| crystal | space group | system | functional | remark | result |
|---|---|---|---|---|---|
| cubic BAs | F-43m | interstitial H atom (H_i), charge +1, Cs symmetry, local vibrational mode: the highest of 3, an asymmetric B-H-As stretch | r2SCAN meta-GGA | rough, as the stretch pulls hard on its neighbours | isotope shift of the harmonic wavenumber (D in place of the defect's H) -657.8 cm-1; harmonic H/D wavenumber ratio (D in place of the defect's H) 1.396; isotope shift of the harmonic wavenumber (¹⁰B in place of ¹¹B at a B 1.26 Å from the defect's H) 2.4 cm-1 |
| NiSi2 | Fm-3m | randomly placed Al atoms on Si sites, 5.8 per 100 lattice sites, or 9% of the Si sites, atoms at rest, averaged over directions | r²SCAN + Kubo-Greenwood on PBEsol geometries | the extrapolation to zero broadening is over 20% unsure; may be somewhat high, as the method gives the perfect crystal a resistivity too | residual resistivity 8.1 μΩ cm; residual resistivity per defect concentration 1.4 μΩ cm per % of sites |
| amorphous Si3N4 with NH2 and NH (rearranged configuration) | - | one impact of a neutral 25 eV O atom, incident along the normal, on a line that passes 1.12 Å from N 4.2 Å below the top and 0.41 Å from Si 5.2 Å below the top, slab at 0 K, at the moment of the greatest force on the projectile | r2SCAN meta-GGA | not checked against measurements; one trajectory, not a mean; a learned potential made the glass | potential energy (relative to the slab at rest and the projectile far away) 11.46 eV |
| wurtzite GaN | - | Mn–Sn complex (Mn_Ga–Sn_Ga), charge 0, spin 5/2, about C1 symmetry | r²SCAN on HSE06 geometries | - | net spin on all the Ga atoms 0.12 electrons; net spin on all the Mn atoms 4.47 electrons; net spin on all the N atoms 0.40 electrons; net spin on all the Sn atoms 0.01 electrons |
| one extra Sb atom in carbon-doped silicon oxide (SiCOH) with a 1:3 methyl-to-Si ratio | - | mean over cells' lowest sites | r2SCAN meta-GGA | not checked against measurements; the glass is a bond-switching model | transition level above valence band (+2/+1) 0.56 eV; transition level above valence band (+1/0) 2.42 eV; transition level above valence band (0/-1) 4.87 eV |
| monoclinic ZrO2 | - | Cu replacing Zr (Cu_Zr), net spin 2 μB at charge +1 and 1 μB at charge 0 | HSE06 hybrid DFT | the same atoms are lower as another defect; from an extrapolated curve; such values missed their lab check | relaxation energy (charge +1, from the geometry of charge 0) 0.95 eV; Huang Rhys factor (charge +1, from the geometry of charge 0) 27 |
| alpha-SnO | - | H–H complex (H_i–H_i), charge 0, C4v symmetry, local vibrational mode: the 2nd highest of 3, mainly a rattling of the whole H2 molecule | r2SCAN meta-GGA | - | share of the mode's kinetic energy (on one of the defect's two H) 0.52; share of the mode's kinetic energy (on the other of the defect's two H) 0.46; angle of the motion from the c axis (for one of the defect's two H) 1 degrees |
| F-terminated Ge(110) with one F per top-layer Ge atom | - | etch step (*Ge)GeF3 + Br(g) → *Ge• + GeBrF3(g) (Br• breaking the last Ge-Ge back bond; once the site has reacted with 2 F2), 1.36 nm² cell | r²SCAN+rVV10 | - | Ge-Br distance at the transition state (a bond that the reaction forms) 2.88 Å; Ge-Ge distance at the transition state (a bond that the reaction breaks) 2.46 Å; lower bound on the transition state's imaginary frequency 153 cm-1 |